First-principles data

Task: estimate the r²SCAN+rVV10 result for Hg<sub>5</sub>(SO<sub>4</sub>)S<sub>4</sub> (#1).
Answer: density 7.39 g/cm³, energy above competing phases -11 meV/atom and cohesive energy 2.84 eV/atom

Q: What does r2SCAN meta-GGA give for LaPd<sub>6</sub>Sn (#225)?
A: The density is 10.84 g/cm³, the cohesive energy is 4.61 eV/atom and the states at Fermi level is 0.269 per eV per atom.

Q: What does r²SCAN+U give for La<sub>7</sub>Cu<sub>16</sub>ZrO<sub>32</sub> (#1)?
A: The density is 6.52 g/cm³ and the energy above competing phases is 15 meV/atom.

Task: estimate the r2SCAN meta-GGA result for Ti<sub>7</sub>MoN<sub>8</sub> (#123).
Answer: density 5.89 g/cm³, energy above competing phases 46 meV/atom, cohesive energy 6.52 eV/atom and states at Fermi level 0.43 per eV per atom

Q: What does r²SCAN+rVV10 give for GeI<sub>2</sub> (#176)?
A: The density is 3.30 g/cm³, the energy above competing phases is 98 meV/atom and the cohesive energy is 2.53 eV/atom.
Experimentally, GeI2 (P-3m1) has a cohesive energy of 2.31 eV per atom (heats of formation).

Task: estimate the r²SCANh result for Mg7Be8PbSn16P32 (P-4).
Answer: density 3.86 g/cm³

Q: What does r2SCAN meta-GGA give for Al7CrTa16O48 (Cmmm)?
A: The density is 8.36 g/cm³, the energy above competing phases is 34 meV/atom and the cohesive energy is 7.10 eV/atom.

Q: What does r2SCAN meta-GGA give for YZrNbO6 (P2/c)?
A: The density is 5.70 g/cm³ and the cohesive energy is 7.23 eV/atom.